Simulation summary

[transition-state theory on optB88-vdW//r²SCAN+rVV10 (no better than guessing on published processes)] bare Pt(111) versus amorphous SiO2 with 4.1 OH per nm², initial uptake of tricarbonyl(trimethylenemethane)ruthenium after the inhibitor butanethiol (100 Pa; a layer with a one-molecule gap in each cell wherever it stays), precursor at 10 Pa (remark: r2SCAN+rVV10 missed its lab check on sticking probabilities; first steps on ideal surfaces, not a film's selectivity; one patch of a glass that a learned potential made; the limits are for a further step that takes 1 s or no time; the reference surface relaxed to a lower form; the slab has a lower form; this approach missed its lab check on selectivity; uptake on Pt(111) is rough): lower estimate of log10 of the relative uptake rate, Pt(111) vs. SiO₂, at T = 150 °C = -8.3, lower estimate of log10 of the relative uptake rate, Pt(111) vs. SiO₂, at T = 250 °C = -6.9, lower estimate of log10 of the relative uptake rate, Pt(111) vs. SiO₂, at T = 350 °C = -5.8, upper bound on log10 of the uptake-rate ratio, Pt(111) to SiO₂, at 150 °C = -0.7, upper bound on log10 of the uptake-rate ratio, Pt(111) to SiO₂, at 250 °C = 1.5, upper bound on log10 of the uptake-rate ratio, Pt(111) to SiO₂, at 350 °C = 3.3